DFT results

Ga8TeSe4S3 in P3m1 by PBEsol+D3 → calculated smallest direct gap 0.232 eV
tetragonal Al4Ga2P3Sb3 in P-4m2, tetragonal, -2.4% biaxial strain in the (001) plane by rMGGAC → calculated smallest direct gap 1.267 eV